Computed values

Compound & Symmetry & System & Method & Remark & Result \\
\hline
4H-SiC & P63mc & Re on Si's site, 4H polytype, hexagonal (h) Si site, charge +1, 2 unpaired electrons, no free-carrier scattering, 1e20 defects/cm³ & r²SCAN + T-matrix and Boltzmann transport & this method missed its lab check on dopants that give free carriers; the defect's scattering is probably a little low; leaves out scattering by the defect's spin or reorientation & average inverse phonon lifetime due to defects at 2 THz 4.4 ns⁻¹; average inverse phonon lifetime due to defects at 3 THz 87 ns⁻¹; average inverse phonon lifetime due to defects at 4 THz 840 ns⁻¹; average inverse phonon lifetime due to defects at 6 THz 93 ns⁻¹; average inverse phonon lifetime due to defects at 8 THz 68 ns⁻¹; average inverse phonon lifetime due to defects at 12 THz 81 ns⁻¹ \\
β-Ga2O3 & C2/m & Ni on Ga's site, octahedral Ga site, charge +1, no free-carrier scattering, 1e20 defects/cm³ & PBEsol (partly with r²SCAN force constants) + T-matrix and Boltzmann transport & the same calculation in r2SCAN missed its lab check on dopants that give free carriers; the defect's scattering is probably a little low; the change in the bonds probably reaches beyond the atoms calculated & average inverse phonon lifetime due to defects at 1.5 THz 0.92 ns⁻¹; average inverse phonon lifetime due to defects at 2 THz 3.6 ns⁻¹; average inverse phonon lifetime due to defects at 3 THz 11 ns⁻¹; average inverse phonon lifetime due to defects at 4 THz 36 ns⁻¹; average inverse phonon lifetime due to defects at 6 THz 74 ns⁻¹ \\
bixbyite In$_{2}$O$_{3}$ & Ia$\bar{3}$ & Ni at the In position, S$_{6}$-symmetric In site, charge -1, 2 unpaired electrons, free-carrier scattering excluded, 1×10²⁰ defects cm⁻³ & r²SCAN + T-matrix and Boltzmann transport & this method missed its lab check on dopants that give free carriers; the defect's scattering is probably a little low; leaves out scattering by the defect's spin or reorientation & average inverse phonon lifetime due to defects at 0.5 THz 0.0072 ns⁻¹; average inverse phonon lifetime due to defects at 1 THz 0.11 ns⁻¹; average inverse phonon lifetime due to defects at 1.5 THz 0.59 ns⁻¹; average inverse phonon lifetime due to defects at 2 THz 2.0 ns⁻¹; average inverse phonon lifetime due to defects at 3 THz 22 ns⁻¹; average inverse phonon lifetime due to defects at 4 THz 34 ns⁻¹ \\
rhombohedral ZnInGaO$_{4}$ & R3m & Sb at the Zn position, modeled as ordered, q = +3 defects at 1E20/cm³, no phonon scattering by electrons or holes & r²SCAN + T-matrix and Boltzmann transport & this method missed its lab check on dopants that give free carriers; the defect's scattering is probably a little low; the real, disordered material conducts heat much less well & average inverse phonon lifetime due to defects at 0.5 THz 0.052 ns⁻¹ \\
hexagonal GaN & - & P interstitial defect, neutral charge state, 1 unpaired electron, defect concentration 1 × 10²⁰ cm⁻³ & r²SCAN + T-matrix and Boltzmann transport & this method missed its lab check; leaves out scattering by the defect's spin or reorientation & average inverse phonon lifetime due to defects at 1 THz 0.22 ns⁻¹; average inverse phonon lifetime due to defects at 1.5 THz 1.3 ns⁻¹; average inverse phonon lifetime due to defects at 2 THz 5.5 ns⁻¹; average inverse phonon lifetime due to defects at 3 THz 74 ns⁻¹; average inverse phonon lifetime due to defects at 4 THz 130 ns⁻¹; average inverse phonon lifetime due to defects at 6 THz 89 ns⁻¹ \\
cubic ZnTe & F$\bar{4}$3m & Mg at the Zn position, charge q = 0, n$_{def}$ = 1×10²⁰ cm⁻³ & PBEsol (partly with r²SCAN force constants) + T-matrix and Boltzmann transport & the same calculation in r2SCAN missed its lab check; the change in the bonds probably reaches beyond the atoms calculated & average inverse phonon lifetime due to defects at 0.5 THz 0.049 ns⁻¹; average inverse phonon lifetime due to defects at 1 THz 1.7 ns⁻¹; average inverse phonon lifetime due to defects at 1.5 THz 17 ns⁻¹; average inverse phonon lifetime due to defects at 2 THz 7.8 ns⁻¹ \\
α-Al$_{2}$O$_{3}$ & R$\bar{3}$c & As at the O position, neutral charge state, 1 unpaired electron, defect concentration 1 × 10²⁰ cm⁻³ & r²SCAN + T-matrix and Boltzmann transport & this method missed its lab check; leaves out scattering by the defect's spin or reorientation & average inverse phonon lifetime due to defects at 2 THz 2.9 ns⁻¹; average inverse phonon lifetime due to defects at 3 THz 47 ns⁻¹; average inverse phonon lifetime due to defects at 4 THz 150 ns⁻¹; average inverse phonon lifetime due to defects at 6 THz 260 ns⁻¹; average inverse phonon lifetime due to defects at 8 THz 200 ns⁻¹; average inverse phonon lifetime due to defects at 12 THz 210 ns⁻¹ \\
monoclinic HfO$_{2}$ & P2$_{1}$/c & P at the O position, O_3c site, defect charge +1, P relaxed to an interstitial-like position next to the vacated site, n$_{def}$ = 1×10²⁰ cm⁻³, without scattering by free carriers & r²SCAN + T-matrix and Boltzmann transport & this method missed its lab check on dopants that give free carriers; the defect's scattering is probably a little low; the host's anharmonic force constants fit less well than usual & average inverse phonon lifetime due to defects at 1.5 THz 7.9 ns⁻¹; average inverse phonon lifetime due to defects at 2 THz 33 ns⁻¹; average inverse phonon lifetime due to defects at 3 THz 75 ns⁻¹; average inverse phonon lifetime due to defects at 4 THz 87 ns⁻¹; average inverse phonon lifetime due to defects at 6 THz 130 ns⁻¹; average inverse phonon lifetime due to defects at 8 THz 130 ns⁻¹ \\
2H-AlN & - & As interstitial defect, neutral charge state, 1 unpaired electron, defect concentration 1 × 10²⁰ cm⁻³ & PBEsol (partly with r²SCAN force constants) + T-matrix and Boltzmann transport & the same calculation in r2SCAN missed its lab check; leaves out scattering by the defect's spin or reorientation & average inverse phonon lifetime due to defects at 2 THz 5.8 ns⁻¹; average inverse phonon lifetime due to defects at 3 THz 400 ns⁻¹; average inverse phonon lifetime due to defects at 4 THz 180 ns⁻¹; average inverse phonon lifetime due to defects at 6 THz 180 ns⁻¹; average inverse phonon lifetime due to defects at 8 THz 190 ns⁻¹; average inverse phonon lifetime due to defects at 12 THz 180 ns⁻¹ \\
zinc-blende BN & - & La at the B position, q = +2, defect density 1×10²⁰ cm⁻³, without phonon-carrier scattering & PBEsol (partly with r²SCAN force constants) + T-matrix and Boltzmann transport & the same calculation in r2SCAN missed its lab check on dopants that give free carriers; the defect's scattering is probably a little low; from a small supercell, whose images affect the defect strongly & average inverse phonon lifetime due to defects at 3 THz 7.2 ns⁻¹; average inverse phonon lifetime due to defects at 4 THz 130 ns⁻¹; average inverse phonon lifetime due to defects at 6 THz 400 ns⁻¹; average inverse phonon lifetime due to defects at 8 THz 82 ns⁻¹; average inverse phonon lifetime due to defects at 12 THz 92 ns⁻¹; average inverse phonon lifetime due to defects at 16 THz 140 ns⁻¹ \\